According to r2SCAN-D4/SMD//B3LYP-D4, the aqueous cleavage of the Si-O bond of Si(OH)3-OSi(OH)3 (a cluster model of SiO2) by water (3 further explicit waters, in pure water, an alternative to the lowest path found, associative path) (remark: this method missed its lab check) has a Gibbs free energy barrier at 25 °C (largest rise from the reactants or any preceding minimum) of 75.2 kJ mol⁻¹. According to r²SCAN, Si (Fd-3m, cubic) (stretched along [100], otherwise unconstrained) has a shortest interatomic distance d(Si–Si) at the highest stress for pairs that were neighbours before straining of 2.53 Å and a longest Si–Si bond length at peak stress (bonds as defined in the unstrained crystal) of 2.53 Å. According to RPBE, a 4-atom titanium nucleus on the clean ZrN(100) surface (minimum-energy configuration found, non-reacted with the surface) (remark: the same calculation in r2SCAN+rVV10 missed its lab check; its magnetic state differs between methods) has an energy gain per atom on clustering of isolated adatoms (positive if clustering is favorable) of 0.98 eV, a reaction energy for cluster(N) → cluster(N−1) + isolated adatom, all adsorbed of 1.82 eV, an energy per metal atom referenced to the bulk phase of the metal of 0.97 eV, an average energy per atom needed to remove all atoms of the cluster from the surface to vacuum as free atoms of 3.85 eV and a fragmentation energy into adsorbed clusters of 2 and 2 atoms of 1.66 eV. According to HSE06 on r2SCAN+rVV10 geometries, a substrate-free ultrathin film of anatase-type TiO2 (parent space group I41/amd, (112) orientation, 6 cation layers) (after adsorption of 1 NH3 per 29 Å² on each of the two surfaces) (remark: not checked against measurements; sensitive to the arrangement of H; the k-mesh can miss a band edge) has a VBM depth below the mean vacuum level of the two faces of 6.97 eV, an Eea averaged over the two sides of 3.12 eV and a calculated band gap Eg (counting any surface states) of 3.86 eV. At the RPBE on r2SCAN+rVV10 geometries level, a polar tetragonal (P4mm) PbTiO3(001) slab between the (001) faces of two short-circuited platinum electrodes (17 cation planes thick, ending in PbO, fcc Pt strained to fit the film, abrupt single-domain model, with Ca in place of all the outermost cations at its top interface, polarized toward the top interface) (remark: the same calculation in HSE06 missed its lab check; carriers spilled into the film in r2SCAN+rVV10, so barriers and fields reflect a pinned band edge, not the interface) shows an electron Schottky barrier height with polarization pointing away from the interface of 0.91 eV, an n-type SBH (polarization into the interface) of -0.35 eV, a hole barrier height for polarization directed away from the interface of 0.78 eV and a hole barrier height for polarization directed toward the interface of 2.04 eV. According to r2SCAN with HSE06 band edges, the point defect In_Sc in cubic Sc2O3 (Wyckoff 8a site with 6 O neighbours, mean distance 2.12 Å, under the most favourable growth conditions, Δμ_In = -2.98 eV and Δμ_Sc = -8.01 eV relative to the elemental phases) (remark: not checked against measurements) has a defect formation energy ΔHD,q (q = 0, EF = EV) of 0.23 eV, a defect formation energy ΔHD,q (q = -1, EF = EV) of 5.80 eV, a defect formation energy ΔHD,q (q = -2, EF = EV) of 10.59 eV and a midgap formation energy of 0.23 eV. According to r2SCAN-D4/SMD//B3LYP-D4 with 12 explicit outer waters, the aqueous equilibrium [FeCl2(H2O)4] + Cl⁻ ⇌ [FeCl3(H2O)3]⁻ + H2O (remark: the same calculation in ωB97M-V/SMD missed its lab check; the method's mean absolute error on like measurements is 1.9 log units) has a log10 of the complex formation constant at 25 °C of -2.1. At the LDA on r2SCAN+rVV10 geometries level, C on the N site at the 180° domain boundary on the (10-10) plane in wurtzite AlN (zigzag IDB*, εxx = εyy = +4% with z along the polar axis, charge q = -1, 1 defect per 94 Å² of domain wall, wall displaced as a flat plane) (remark: not checked against measurements) shows a barrier to domain-wall motion in the defect-free reference, same wall area of 1.817 eV. At the ωB97M-V/SMD//B3LYP-D4 with 12 explicit outer waters plus a DLPNO-CCSD(T) correction found without them level, the loss of H⁺ from [Sn(C2H3N3)(H2O)3]²⁺ to form [Sn(C2H3N3)(OH)(H2O)2]⁺ in aqueous solution (ligand, in any protonation state: 1,2,4-triazole) (remark: the same calculation in ωB97M-V/SMD missed its lab check; the method's mean absolute error on like measurements is 1.9 log units) shows a pK_a at 25 °C of 2.5. At the PBEsol level, an Ag adatom on Pd(111) shows a d_min(adatom–Pd) at the saddle point of the lowest-energy hopping path of 2.60 Å, an elevation above the unadsorbed surface's outermost atom at the activated state of the easiest hop of 2.11 Å, a net Bader charge at the saddle point of the lowest-energy hopping path of 0.18 e and an adatom local spin magnetic moment, magnitude, by Hirshfeld analysis at the saddle of the minimum-barrier hop of 0.00 μB. At the RPBE ΔSCF on r2SCAN+rVV10 geometries level, a surface Al atom (bonded to 6 Ni and 4 Al, and to O of the adsorbate; 0.1 Å above the adsorbate-free surface's top heavy atom; one of 2 alike) beside intact adsorbed CF3COOH on pristine NiAl(110) (surface coverage 1.08 nm⁻²) (remark: its lab check passed, but had no case like this) shows an Al 2p3/2 chemical shift referenced to the substrate's own Al 2p3/2 line of 0.25 eV. According to transition-state theory on r2SCAN+rVV10, a single Cu adatom on the Cu_0.75Sn_0.25 surface alloy on Cu(100) (alloyed in the top layer only) (remark: not checked against measurements; the adatom is partly embedded, or the surface buckles under it; probably depends on the cell's size; the added element's arrangement is assumed; the prefactor is assumed, and may be tenfold off) has an adatom-surface atom exchange rate per path at 25 °C of 320000 s⁻¹, an adatom-surface atom exchange rate per path at 100 °C of 9.3e+06 s⁻¹, an adatom-surface atom exchange rate per path at 250 °C of 4.4e+08 s⁻¹ and an adatom-surface atom exchange rate per path at 400 °C of 3.7e+09 s⁻¹. At the PBEsol level, La-doped m-ZrO2 (P21/c), 6.25 cat% La, with 1.56% compensating O vacancies (lattice-matched to the polar phase's (111) plane under +2% biaxial strain, own minimum-energy orientation, cation disorder from a single Zr30La2O63 SQS) (remark: not checked against measurements) shows an average low-frequency dielectric constant at constant strain of 22.9, a static permittivity normal to the film at fixed strain, with its long axis at about 55° to the film's normal, its twofold axis at about 55° to the film's normal and the normal within its obtuse angle of 23.3, an average ion-clamped dielectric constant ε∞ of 5.43, a smallest principal static relative permittivity, strain-clamped of 19.5, an intermediate principal clamped static permittivity ε^S of 23.9 and a largest principal static dielectric constant at fixed strain of 25.3. According to PBE0-D3(BJ)/SMD//B3LYP-D4, the rupture of the Si–N linkage of Si(OH)3–NHSiH3 (a molecular model of silicon nitride) on reaction with the F⁻ ion in water (with 3 extra explicit water molecules and 1 M etchant, via an associative route) (remark: this method missed its lab check) has a Gibbs free energy of association of the separated reactants into the reactant complex at 25 °C of 7.5 kJ mol⁻¹, a G_rel of the 1st TS (forming Si–F bond, 25 °C, zero at separated reactants) of 47.1 kJ mol⁻¹, a ΔG of the first intermediate (adduct) vs. separated reactants at 25 °C of 32.3 kJ mol⁻¹, a Gibbs free energy of the second transition state (H transfer) relative to the separated reactants at 25 °C of 60.4 kJ mol⁻¹, a ΔG(IM2) relative to isolated reactants (adduct, T = 25 °C) of 58.3 kJ mol⁻¹ and a Gibbs free energy of the third intermediate (adduct) relative to the separated reactants at 25 °C of 43.5 kJ mol⁻¹. At the transition-state theory on r2SCAN+rVV10 level, the etch step (*Ge)(*GeH)(*Si)SiF + HF(g) → (*GeH)(*Si)SiF2 + *GeH (HF breaking the Si-Ge back bond) on Si0.5Ge0.5(100)(2×1) with two H per dimer (one on each atom) (Si site, nearest neighbors before the step: F 1.61 Å, Si 2.36 Å, Ge 2.39 Å, Ge 2.46 Å, bond broken: 2.39 Å, cell area: 1.22 nm²) (remark: this method missed its lab check on barriers; one random arrangement of the alloy) shows a log10 of the forward rate per vacant site (s⁻¹) from the gas at a reactant partial pressure of 1 Torr and 25 °C of -13.9, a log10 of the forward rate per vacant site (s⁻¹) from the gas at a reactant partial pressure of 1 Torr and 250 °C of -6.7, a log10 of the forward rate per vacant site (s⁻¹) from the gas at a reactant partial pressure of 1 Torr and 600 °C of -2.7, a log base 10 of the per-second reaction rate constant of the adsorbed species at 25 °C of -10.5, a log base 10 of the per-second reaction rate constant of the adsorbed species at 250 °C of -0.8 and a log base 10 of the per-second reaction rate constant of the adsorbed species at 600 °C of 4.4. According to r2SCAN with a full core hole, an O atom (neighbours Ga at 1.84 Å (which has 5 O), Zn at 1.98 Å (4 O), In at 2.11 Å (5 O), In at 2.35 Å (6 O)) in In-Ga-Zn oxide (amorphous, 1:1:2 metal atomic ratio) (defect-free, melt-quenched sample 3, broadened by 1 eV, energy scale aligned to the experimental peak of ZnO) (remark: such values missed their lab check; a learned potential made the glass) has an E_onset (O K-edge, σ = 0.25 Mb) of 532.33 eV, a center of gravity of the O K-edge absorption from 528 to 548 eV of 538.79 eV, an E_peak (O K-edge XAS, peak 1 of 2) of 535.6 eV and an O K-edge photoabsorption peak location (no. 2 of 2) of 541.9 eV. At the optB88-vdW//rev-vdW-DF2 level, the surface reaction CNH(ads) → CN(ads) + H(ads) on the Mo/N-terminated (001) plane of β-Mo2N (remark: not checked against measurements; the program warned about an electronic state) shows a reaction energy at infinite separation of the adsorbed species of -0.24 eV. At the PBE0-D3(BJ) level, the gas-phase reaction ScEt3 + NH3 → ScEt2(NH2) + C2H6 (remark: not checked against measurements) shows a reaction enthalpy at 298 K of -121.3 kJ mol⁻¹ and a ΔS_rxn at 298 K and 1 bar of -5 J/(mol K). At the r2SCAN+rVV10 level, lone Al adatom on a suspended 1H-MoS2 sheet, one layer thick, strained 2% in biaxial tension, with two nearest S vacancies on opposite surfaces (remark: not checked against measurements) shows a trans-sheet penetration energy barrier measured from the deepest adsorption or binding site of 1.84 eV. At the HSE06 on r2SCAN geometries level, an In atom (bonded to 5 O; 3.20 Å from the defect) at interstitial H (charge -1; as H on metal; nearest metals Zn at 1.6 Å, Zn at 1.7 Å, Zn at 2.7 Å, Zn at 2.8 Å and In at 2.8 Å) in a-InZnO (In:Zn = 1:5) (remark: such values missed their lab check, which had only other elements; a learned potential made the glass; usually not the lowest form at this charge) shows a quadrupole coupling constant C_Q of ¹¹⁵In of 67 MHz. At the HSE06-D3//r2SCAN+rVV10 level, trisilylamine adsorbed on bare α-Al2O3(0001) (molecular adsorption, coverage 0.73 nm⁻²) (remark: not checked against measurements; at best metastable, as a reacted form is lower in r2SCAN+rVV10) shows an energy of adsorption, negative when adsorption is favorable of -2.33 eV. At the harmonic transition-state theory on optB88-vdW//rev-vdW-DF2 level, CH2NH* → CH2* + NH* on Co/Si-terminated CoSi(100) (remark: the same calculation in rev-vdW-DF2 missed its lab check on barriers) shows a log10(kf/s⁻¹) at 200 °C of -0.3, a log10(kf/s⁻¹) at 300 °C of 2.1, a log10(kf/s⁻¹) at 400 °C of 3.8, a log10 of the reverse rate coefficient in s⁻¹ per surface site at 300 °C, for unit coverages of the reacting species of 3.0 and a log10 of the reactive sticking probability at 300 °C of -0.2. According to DD-r2SCAN, the point defect N_O in MgO (Fm-3m, cubic) (ground-state configuration in each charge state) (remark: the supercell may bias an open shell's anisotropy; not checked against measurements) has a slope of defect formation energy vs. (001) biaxial tensile strain, charge state +1, Fermi level at VBM of -72 meV/%, a strain sensitivity of the defect formation energy under [110] uniaxial tensile stress, signed minimum over orientations (q = +1, Fermi level at VBM) of -59 meV/% and a max ∂E_form/∂ε for [110] uniaxial stress, tension positive, maximum taken over orientations, charge state q = +1, εF = VBM of -8 meV/%. At the transition-state theory on ωB97M-V//r2SCAN+rVV10 level, the reaction O-H* + SiPh(OMe)3 → O-SiPh(OMe)2* + MeOH (SiPh(OMe)3 = trimethoxy(phenyl)silane) on amorphous HfO2 with 6.7 OH per nm² (1.19 nm² cell, gas at 10 Pa) (remark: r2SCAN+rVV10 missed its lab check on sticking probabilities; includes a surface proton's move; one patch of a glass that a learned potential made; the saddle covers only part of the step) shows a kB T² d ln k/dT for the reaction from the adsorbed state at 250 °C of 0.69 eV and a log10(k/s⁻¹) from the adsorbed state at 250 °C of 6.5. According to r2SCAN+rVV10, W(110) with 25% of its top-layer atoms replaced by Ir (remark: the added element's arrangement is assumed) has an Ed − EF (outermost-layer Ir atoms) of -2.32 eV and an Ed − EF (outermost-layer W atoms) of -0.14 eV. According to PBEsol on HSE06 geometries, the model's 16 O atoms bonded to two La and one Si in the amorphous SiO2 in a stack of a-La2O3/a-SiO2 stack (remark: atoms' shifts narrowly missed their lab check; one small model of the interface; includes this model's interface dipole) has a mean initial-state ΔBE(O 1s) relative to the a-La2O3 interior average of 0.49 eV, a minimum O 1s binding energy shift without final-state screening, measured from the average line inside the amorphous La2O3 of -0.11 eV and a maximum initial-state O 1s core-level shift relative to the mean line inside the amorphous La2O3 of 0.97 eV. At the r²SCAN level, the Cl_C–O_i complex in 4H-SiC (4H polytype, +3 charge state, C1 symmetry) (remark: the structure may be metastable in r2SCAN) shows a length of the defect's O-C bond of 1.430 Å and a total spin moment m_spin of 0 μB. At the LDA level, tetragonal (P42/nmc) Hf0.5Zr0.5O2 with Y on 6.25% of the cation sites, Ce on 3.12% of the cation sites and compensating vacancies on 1.56% of the O sites (stress-free, one quasi-random Zr15Hf14Y2CeO63 cell) (remark: the same calculation in r2SCAN+rVV10 missed its lab check) shows an energy relative to the polar orthorhombic Pca2_1 phase of -3.7 meV per formula unit. According to r²SCAN, interstitial hydrogen (H_i) diffusion in RuO2 (P42/mnm, tetragonal) (highest-lying saddle-point configuration for hydrogen migration in the [001] direction, 2-fold coordinated by oxygen) (remark: run without spin, though r2SCAN would give the crystal moments) has a q_Bader(H) of 0.61 e and a QTAIM atomic basin volume of H of 1.1 Å³. According to ωB97M-V/SMD//B3LYP-D4, the intermediate in the aqueous cleavage of the Si-O bond of Si(OH)3-OH by HF (no further explicit waters, etchant at 1 mol/L, associative path; at this point: adduct) has a Wiberg index of the scissile Si–O bond to the leaving group of 0.30, a partial charge on the central Si from IAO population analysis of 1.95 e, a leaving O atom charge (IAO) of -0.68 e and a Wiberg bond index of the newly formed Si–F bond of 0.54. According to r²SCAN, the 11 non-hydroxyl O atoms (those within 4 Å of the defect) at interstitial H (charge +1; as a hydroxyl; nearest metals Ga at 2.4 Å, Zn at 2.6 Å, Ga at 2.6 Å, Ga at 3.1 Å and Zn at 3.1 Å) in amorphous InGaZnO4 (a-InGaZnO4) (remark: not checked against measurements; a learned potential made the glass; without the cell's charged background, about 0.2 eV higher per unit of positive charge) has a mean O 1s binding energy shift in the initial-state approximation, relative to the same atoms without the defect of 0.16 eV. At the r2SCAN+rVV10 level, the etch step *MoOF3 + *F → MoOF4(g) (the Mo is an adatom, and takes F from the terrace) on F-covered Mo(110) (3.6 F atoms per nm² on the terrace) (cell area 1.12 nm²) (remark: other bonds change too) shows a zero-point correction to the reaction energy to the separated products of 0.03 eV.